- Pt3Au5 in P4mm: r²SCAN (remark: doubtful: it includes the strain energy of another functional's geometry) heat of formation 0.0 eV atom⁻¹
- V2Al9Pb3 in P-3m1: GGA-PBE heat of formation 0.2 eV atom⁻¹
- SnSiO4 in No. 187: SevenNet-l3i5+D3(BJ) (machine-learned potential) heat of formation -2.0 eV atom⁻¹
- Nb4BPS2 in No. 164: GGA-PBE heat of formation -0.8 eV atom⁻¹
- TaWRu in No. 156: GGA-PBE heat of formation 0.1 eV atom⁻¹
- VReS3Te in P3m1: vdW-DF-cx (remark: doubtful: it includes the strain energy of another functional's geometry) heat of formation -0.6 eV atom⁻¹
- ScSbSe3 in No. 62: PBEsol+D3(BJ)-ATM (remark: doubtful: it includes the strain energy of another functional's geometry) heat of formation -1.0 eV atom⁻¹
- K2LiInCl6 in No. 123: GGA-PBE (remark: doubtful: it includes the strain energy of another functional's geometry) heat of formation -1.6 eV atom⁻¹
- IrC in No. 62: LAK (remark: doubtful: it includes the strain energy of another functional's geometry) heat of formation 0.7 eV atom⁻¹
- Sr2TiTaO6 in No. 87: r²SCAN (remark: doubtful: it includes the strain energy of another functional's geometry) heat of formation -3.4 eV atom⁻¹
- Ag3BiS3 in No. 161: PET-OMat-S (machine-learned potential) heat of formation -0.1 eV atom⁻¹
- SrPbCl4 in No. 166: LDA heat of formation -2.2 eV atom⁻¹